DFT results

revPBE gives ordered Sn0.5Ge0.5O2 [P2_1/c, No. 14] (remark: doubtful: it includes the strain energy of another functional's geometry) an energy of formation of -1.42 eV per atom. SevenNet-0 (machine-learned potential) predicts that SnO2 [I4/m, No. 87] has an energy of formation of -1.42 eV per atom. Experimentally, SnO2 (rutile, P42/mnm) has a formation enthalpy of -138.8 kcal/mol. PBE+D4 gives Mg5ZnS6 [Cmmm, No. 65] an energy of formation of -1.45 eV per atom. DFT (PBE) predicts that CsCuF2 [R-3m, No. 166] has an energy of formation of -1.55 eV per atom. DFT (PBEsol) predicts that WReS2Se2 [P-6m2] (remark: doubtful: it includes the strain energy of another functional's geometry) has an energy of formation of -0.52 eV per atom. DFT (PBE) predicts that Sc2O2Te [I4/mmm, No. 139] has an energy of formation of -2.75 eV per atom. DFT (PBE) predicts that Zn6SSe5 [P3m1, No. 156] has an energy of formation of -0.72 eV per atom. SevenNet-l3i5 (machine-learned potential) gives Sm2TiAlO6 [P4/mmm, No. 123] an energy of formation of -3.11 eV per atom.